- ScTc2Si in Fm-3m: r2SCAN meta-GGA formation energy -0.27 eV/atom
- SrPtB in P213, cubic: r2SCAN meta-GGA formation energy -0.58 eV/atom
- RbTlCl3 in Fm-3m: r2SCAN+rVV10 formation energy -1.54 eV/atom
- LiAuI4 in P21/c, monoclinic: DFT (PBE) formation energy -0.45 eV/atom